First-principles data

| Crystal | Symmetry | System | Method | Remark | Result |
|---|---|---|---|---|---|
| La2Ir3Ge5 | Ibam | r2SCAN-relaxed structure, c < a < b | GGA-PBEsol | - | ⟨vF⟩ 3.62 ×10⁵ m/s |
| (001) surface of α-PbO2-type (Pbcn) TiO2 | - | bare, lowest termination found | r2SCAN+rVV10 | not checked against measurements | surface energy 1.55 J/m² |
| acid ionization [MoO2(C3H3O4)(OH)(H2O)](aq) ⇌ H⁺(aq) + [MoO2(C3H2O4)(OH)(H2O)]⁻(aq) | - | ligand, in any protonation state: malonate | LC-ωPBE-D3(BJ)/SMD//B3LYP-D4 with no outer waters and a literature proton hydration energy | the same calculation in ωB97M-V/SMD missed its lab check; the method's mean absolute error on like measurements is 4.1 log units | dissociation constant (pKa, 25 °C) -1.4 |
| gaseous Mg(SH)⁺ | - | singlet, cation of: (sulfanyl)magnesium | ωB97X-D3(BJ) | - | Mg–S interatomic distance 2.213 Å |
| HfO2:(Gd,F) in the polar Pca2₁ phase, 6.25% cation-site Gd and 3.12% anion-site F | - | cell and ions relaxed to zero stress, single Hf30Gd2O62F2 SQS cell, single-domain state, 1 along the long axis, 3 along P measured from the fluorite phase | r2SCAN+rVV10 | not checked against measurements | elastic stiffness C11 385 GPa; elastic stiffness C22 403 GPa; elastic stiffness C33 395 GPa; elastic stiffness C23 134 GPa; elastic stiffness C13 117 GPa; elastic stiffness C12 153 GPa |
| MoCl4/O2 thermal ALD process for Mo on Mo(321) | - | doses: 10 Pa for 2 s then 100 Pa for 10 s, with 5 s purges | a mean-field microkinetic model on r2SCAN+rVV10//rev-vdW-DF2 (worse than guessing on published processes) | this model missed its lab check; every site acts as a step edge in the model; saturation is unsure, as dense layers rebuild the surface; no growth of Mo, with solid MoO2 favoured; that may be false, as this functional puts deposition too far uphill | net Mo atom uptake per ALD cycle at 100 °C 0.00 atoms/nm²; net Mo atom uptake per ALD cycle at 200 °C 0.00 atoms/nm²; net Mo atom uptake per ALD cycle at 300 °C 0.00 atoms/nm²; net Mo atom uptake per ALD cycle at 400 °C 0.00 atoms/nm² |
| La-doped layered hexagonal GaN (16.7% of cation sites, layers held flat) | - | lattice-matched in plane to wurtzite (0001), biaxially strained by -2%, one SQS supercell (Ga40La8N48) | r²SCAN | not checked against measurements | ΔE vs. wurtzite film 433.7 meV per formula unit |
| HCl* → Cl* + H* on Al-terminated γ-TiAl(110) | - | - | rev-vdW-DF2 | this method missed its lab check | barrier height from the adsorbed reactant to the transition state 0.07 eV; transition-state energy referenced to the vapor-phase reactant -0.19 eV |